corundum (aluminum oxide), Be on the Al site, charge +2, spin 3/2, about C3 symmetry, nucleus: Al with 6 O at 1.85 to 1.97 Å, 1.92 Å from the atom with the most spin, mean of 3 alike by hybrid DFT (HSE06) => N↑ − N↓ in the atom's Voronoi cell -0.005 electrons, s-orbital spin population in the atom's PAW sphere -0.002 electrons, integrated p spin density inside the atomic PAW sphere -0.004 electrons, d-projected spin magnetization within the atom's PAW sphere -0.001 electrons
monoclinic hafnia [P21/c], Ta on the Hf site neighboring Sn on the Hf site, charge 0, spin 1/2, about C1 symmetry, nucleus: Sn with 7 O at 2.05 to 2.44 Å, part of the defect and with the most spin by r2SCAN on HSE06 geometries (remark: this charge is never the stable one; the isotropic part lacks core polarization) => isotropic ¹¹⁹Sn hyperfine coupling constant A_iso -24387 MHz, anisotropic ¹¹⁹Sn hyperfine coupling constant b (A∥ = a + 2b) -55.9 MHz
the gas-phase dissociation SiMe3(NMe2)⁺ → SiMe3 + NMe2⁺ (rearranged) by ωB97M-V//ωB97X-D3(BJ) (remark: not checked against measurements) => dissociation energy at 0 K 2.37 eV
Y diffusion in bulk hcp Ru by RPBE (remark: the same calculation in r2SCAN missed its lab check) => substitutional Y energy relative to the most stable Y site there 0.00 eV, relative stability of the Y_Ru–V_Ru pair (energy above the most stable Y state there) 1.87 eV
TiCl on the Al(CH3)-modified Al3Ti(110) slab (aluminum termination, initial Al(CH3) surface density 5.7 per nm²), surface cell area 1.4 nm² by rev-vdW-DF2 (remark: this method missed its lab check on clean surfaces; the layer has a lower arrangement that the search missed; the search may have missed a lower arrangement of the layer) => formation energy E_f with respect to solid titanium and gaseous HCl and H2 -2.06 eV, adsorption energy difference from the bare surface (positive if weaker) -0.52 eV
4H-silicon carbide, Sc on the Si site neighboring a C antisite on the Si site, 4H polytype, charge 0, spin 1/2, on the hexagonal site of Si and the quasi-cubic site of Si, about Cs symmetry, nucleus: Si with 4 C at 1.84 to 1.88 Å, 1.86 Å from the atom with the most spin, mean of 2 alike by hybrid DFT (HSE06) (remark: the isotropic part lacks core polarization) => smallest-magnitude principal value of the ²⁹Si hyperfine tensor 28.0 MHz, intermediate-magnitude principal value of the ²⁹Si hyperfine tensor 28.9 MHz, largest-magnitude principal component of A(²⁹Si) 30.5 MHz
amorphous SiO2 with 4.1 OH per nm², band of the O-H stretch of weakly hydrogen-bonded OH bonded to Si (one mode per cell) at the reacting site after the step O-H* + O-Hf(NEtMe)3* → (O)2Hf(NEtMe)2* + HNEtMe (earlier: Hf(NEtMe)4 binds at O-H and loses NEtMe as HNEtMe), 1.5 nm² cell by r2SCAN+rVV10 (remark: such values missed their lab check in r2SCAN+rVV10; one small patch, and a learned potential made the glass; the product may have lower forms) => harmonic vibrational frequency 3761 cm-1, harmonic frequency with H replaced by D 2738 cm-1
phosphorus at a Σ = 27 (115)[1-10] symmetrical tilt boundary in an fcc copper bicrystal, Cu substitutional site, 3.1 Å off the boundary plane, 1 solute/1.00 nm² by DFT (r2SCAN) (remark: this method missed its lab check) => dopant or impurity segregation energy, bulk Cu substitutional site as zero (negative if trapped) -0.25 eV
amorphous GaZnO_x (Ga/Zn = 1/1), Ga atom (bonded to 4 O at 1.81 to 1.88 Å) (the lower in coupling of 2 such), defect-free, melt-quenched sample 5 by r2SCAN with semicore states (remark: such values missed their lab check; a learned potential made the glass) => gallium-71 quadrupolar coupling C_Q -10.3 MHz
gaseous BCl2(acac), name: (acetylacetonato)dichloroborane by G0W0@ωB97X-D3(BJ)//ωB97X-D3(BJ) => vertical ionization energy from occupied level 1 (counted from the HOMO, degenerate levels as one) 10.2 eV, vertical ionization energy from occupied level 2 (counted from the HOMO, degenerate levels as one) 10.3 eV, vertical ionization energy from occupied level 3 (counted from the HOMO, degenerate levels as one) 10.7 eV, vertical ionization energy from occupied level 4 (counted from the HOMO, degenerate levels as one) 11.2 eV, vertical ionization energy from occupied level 5 (counted from the HOMO, degenerate levels as one) 12.0 eV, vertical ionization energy from occupied level 6 (counted from the HOMO, degenerate levels as one) 12.6 eV
aqueous conversion of [Co(CH2N5)(CH3N5)(OH)(H2O)3]⁺ (octahedral, singlet, ligand bound by 2 ring N, protonated at ring N) to [Co(CH2N5)2(H2O)4]⁺ (octahedral, quintet, ligand bound by 2 ring N), balanced by liquid water; ligand, in any protonation state: 5-aminotetrazolate by r2SCAN-D4/SMD//B3LYP-D4 with no outer waters (remark: not checked against measurements) => standard Gibbs free energy change at 25 °C 53.8 kJ/mol
wurtzite aluminum nitride [P63mc], Mg on the Al site neighboring Ga on the Al site, charge 0, spin 1/2, about Cs symmetry, nucleus: Mg with 4 N at 1.99 to 2.24 Å, part of the defect, 2.24 Å from the atom with the most spin by r2SCAN on HSE06 geometries => ²⁵Mg quadrupolar coupling constant C_Q 20.6 MHz, N↑ − N↓ in the atom's Voronoi cell 0.019 electrons
metal-ferroelectric-metal stack of (001)-oriented P4mm PbZr0.5Ti0.5O3 and Ni(001) electrodes at zero bias, 17 cation layers thick, (Zr,Ti)O2-terminated, ordered alloy, fcc Ni electrodes strained to the film, abrupt single-domain model by PBEsol with a finer k-mesh on r2SCAN+rVV10 geometries (remark: the same calculation in r2SCAN+rVV10 missed its lab check; carriers spilled into the film in r2SCAN+rVV10, so barriers and fields reflect a pinned band edge, not the interface; includes any change in the interface's bonding) => electron barrier change ΔΦ_n upon polarization switching (away from the electrode minus toward it) 1.39 eV
AlH(CH3)2(ads) → Al(CH3)2(ads) + H(ads) over EtCp-precovered (3.0 per nm²) Al/Ni-terminated NiAl(110), surface cell area 1.64 nm² by RPBE//rev-vdW-DF2 (remark: this method puts whole depositions too far uphill) => reaction energy for separately adsorbed reactants and products -0.06 eV
amorphous Si2N2O with surface densities of 1.7 NH2, 3.4 OH and 3.4 NH per nm², Zr atom (bonded to 4 Cl, and to 2 N of the surface) of intact adsorbed ZrCl4, adsorbed at a surface density of 0.85 × 10¹⁴ per cm² by r2SCAN ΔSCF on r2SCAN+rVV10 geometries (remark: not checked against measurements; one small patch, and a learned potential made the glass; the surface is metastable, as it has a lower form; less sure for a transition metal in a compound) => Zr 3d5/2 BE shift from Zr with 4 bonded Cl neighbors in ZrCl4 vapor -1.92 eV, initial-state contribution to the zirconium 3d5/2 chemical shift from zirconium with 4 bonded chlorine neighbours in ZrCl4 vapour -0.94 eV, final-state contribution to the Zr 3d5/2 core-level shift relative to Zr bonded to 4 Cl in gas-phase ZrCl4 -0.98 eV
BAs (F-43m) at 3.12% Sn occupancy of the B site (1.1×10²¹ Sn atoms per cm³), neutral dopants in a periodic supercell, undoped r2SCAN lattice parameters, without SOC by TASK on r2SCAN geometries (remark: not checked against measurements) => number of free electrons per dopant atom 1
β-Si3N4(0001) with 6.0 NH2 and 6.0 NH per nm², band of the bend of NH bonded to two Si (the 3rd highest in wavenumber of 3 such; one mode per cell) at the reacting site after the step N-H* + HfI4 → N-HfI3* + HI, 1.5 nm² cell by r2SCAN+rVV10 (remark: not checked against measurements; the product may have lower forms) => out-of-plane IR intensity per cell 1.2 km/mol
a-InGaZnO4 with OH (reconstructed), recoil ejection of Ga from the surface, 1.16 nm² slab at 0 K, Ga launched at 16.41 eV along the outward normal from 1.74 Å below the top atom, 4 bonds to substrate O, single run by r2SCAN molecular dynamics (remark: a learned potential made the glass) => perpendicular kinetic energy E_⊥ of Ga at 70.52 fs 4.45 eV, perpendicular kinetic energy E_⊥ of Ga at 87.02 fs 3.21 eV, perpendicular kinetic energy E_⊥ of Ga at 105.02 fs 2.35 eV, perpendicular kinetic energy E_⊥ of Ga at 124.52 fs 1.80 eV, perpendicular kinetic energy E_⊥ of Ga at 148.52 fs 1.49 eV
*Al(CH3)F → *Al(CH3) + *F over Pt(111) by RPBE//rev-vdW-DF2 (remark: this method puts whole depositions too far uphill; a bond is so stretched that an adsorbate may be little more than its pieces) => reaction energy for separately adsorbed reactants and products 1.71 eV
interstitial H near the interface of HfO2/SiO2 on Si0.75Ge0.25(001) strained to Si, 0.1 Å into the Si0.75Ge0.25 from interface 1, the upper (001) face of Si0.75Ge0.25 against SiO2, bonded to 1 Ge + 1 Si at charge +1, bonded to 1 Si at charge -1 by HISS (remark: one site in one model; shallow levels aren't counted) => energetically favoured charge state with E_F at the top of the Si0.75Ge0.25 valence band 1 e, stable charge state for the Fermi level at the Si0.75Ge0.25 conduction band minimum -1 e
amorphous LaAlO3 with one added Ti atom, ensemble mean over amorphous models, lowest-energy site in each by DFT (r2SCAN) (remark: not checked against measurements; a learned potential made the glass) => charge-state transition level (3+/4+) referenced to the VBM 2.52 eV, charge-state transition level (2+/3+) referenced to the VBM 3.28 eV
amorphous indium gallium zinc oxide with an atomic ratio of In:Ga:Zn = 2:1:3, O atom (bonded to 1 In, 1 Ga and 2 Zn; 2.86 Å from the defect) at interstitial H (charge -1; as H on metal; nearest metals In at 1.8 Å, Ga at 1.9 Å, Zn at 2.5 Å, Zn at 3.2 Å and In at 3.3 Å) by DFT (r2SCAN) (remark: such values missed their lab check; a learned potential made the glass; usually not the lowest form at this charge; includes a lasting rearrangement of the glass) => C_Q(¹⁷O) -2.42 MHz, quadrupolar asymmetry parameter η_Q 0.61
bare TiN(100), reaction AlMe2* → AlMe* + Me* (further dissociation; following AlMe3 → AlMe2* + Me*; the grafted Al is bonded to one N of the surface), 1.16 nm² cell by rev-vdW-DF2//r2SCAN+rVV10 (remark: not checked against measurements; its electronic state is in doubt) => energy change of the reaction 0.91 eV
amorphous GaZnO_x (Ga/Zn = 2/1), O atom (bonded to 3 Ga and 1 Zn; 2.94 Å from the defect) at interstitial H (charge -1; as H on metal; nearest metals Ga at 1.5 Å, Zn at 2.4 Å, Ga at 2.5 Å, Ga at 2.9 Å and Ga at 3.3 Å) by DFT (r2SCAN) (remark: such values missed their lab check; a learned potential made the glass; usually not the lowest form at this charge; the sign means little, as η is near 1) => C_Q(¹⁷O) -1.62 MHz, quadrupolar asymmetry parameter η_Q 0.95